Simulation summary

orthorhombic Cu3Al (Pmmn, orthorhombic), isolated [100] wire in vacuum, 0.94 nm in diameter,, 24 atoms per axial period (Al6Cu18), setting with b longer than a; r2SCAN meta-GGA; bond deficit of the ideal cut normalised to the bulk bond count (r_cut = 3.08 Å): 25 %; undercoordinated atom fraction (as cut, before relaxation): 75 %
hexagonal TaSi2 (P6222, hexagonal), isolated [0001] wire in vacuum, 0.87 nm in diameter,, 27-atom Ta9Si18 repeat unit; r2SCAN meta-GGA; bond deficit of the ideal cut normalised to the bulk bond count (r_cut = 3.13 Å): 30 %; undercoordinated atom fraction (as cut, before relaxation): 81 %
cubic RuAl (Pm-3m, cubic), isolated [110] wire in vacuum, 1.83 nm in diameter,, 84-atom Al42Ru42 repeat unit; r2SCAN meta-GGA; bond deficit of the ideal cut normalised to the bulk bond count (r_cut = 3.1 Å): 15 %; undercoordinated atom fraction (as cut, before relaxation): 48 %
cubic CoSi (P213, cubic), isolated [111] wire in vacuum, 1.32 nm in diameter,, 98-atom Co49Si49 repeat unit; r2SCAN meta-GGA; bond deficit of the ideal cut normalised to the bulk bond count (r_cut = 2.75 Å): 18 %; undercoordinated atom fraction (as cut, before relaxation): 55 %
cubic Nb3Al (Pm-3n, cubic), isolated [110] wire in vacuum, 0.86 nm in diameter,, 24-atom Al6Nb18 repeat unit; r2SCAN meta-GGA; bond deficit of the ideal cut normalised to the bulk bond count (r_cut = 3.49 Å): 34 %; undercoordinated atom fraction (as cut, before relaxation): 88 %
trigonal Pt2Al3 (P-3m1, trigonal), isolated [10-10] wire in vacuum, 1.03 nm in diameter,, 38-atom Al22Pt16 repeat unit; r2SCAN meta-GGA; bond deficit of the ideal cut normalised to the bulk bond count (r_cut = 3.09 Å): 23 %; undercoordinated atom fraction (as cut, before relaxation): 74 %